Within GGA-PBEsol, La3AuAg3 (Imm2) is found to have a density of states within about 0.2 eV of the Fermi energy of 0.905 states/eV per atom, a Hill-averaged shear modulus GH of 17.59 GPa, a VRH Young's modulus of 47.60 GPa, a Voigt-Reuss-Hill Poisson ratio ν_VRH of 0.353, a longitudinal wave velocity of the polycrystalline aggregate of 2.981 km s⁻¹ and a speed of sound (shear waves, polycrystal) of 1.422 km s⁻¹.
Within HISS, a (110) slab of Na5Cl4Br (#12) (15.1 Å slab) is found to have a calculated E_gap of 6.19 eV.
Within GGA-PBEsol, Ga substituting for Si (next to 4 Hf and 4 Si) in HfSi2 (C2/c) (1 in 20) is found to have a ΔE_sub of 0.03 eV.
Sr2Pt2Al3 (C2/m) was studied in GGA-PBEsol, where its atomic volume equals 21.7 Å³/atom.
Within PET-OMat-S (machine-learned potential), a Se atom occupying a P lattice site (Se_P) in CaRuFeP2 (#119) (on 1 of 10 sublattice sites) is found to have a ΔE_sub of 1.12 eV.
Within optB88-vdW, an Au atom occupying a Sc lattice site (Au_Sc) in wolframite-type scandium orthotantalate (on 1 of 4 sublattice sites) (remark: doubtful: it includes the strain energy of another functional's geometry) is found to have a ΔE_sub of 11.47 eV.
A (001) slab of Sc4FeBi (#15) (5.2 Å slab) was studied in r2SCAN+SOC, where its density of states within about 0.2 eV of the Fermi energy equals 0.690 states/eV per atom.
Within GGA-PBEsol, B substituting for C in γ-MoC (P-6m2) (1 in 18) is found to have a ΔE_sub of 0.66 eV.